Calculated properties

[r2SCAN meta-GGA] Fe3Co4Zn in I41/amd: enthalpy of formation = -0.15 eV atom⁻¹
[BEEF-vdW, on RPBE's structures] Nb7Pd4Pt12Au4 in C2/m, (001) surface: ΔE_ads of H* (DFT, BEEF-vdW) = 0.49 eV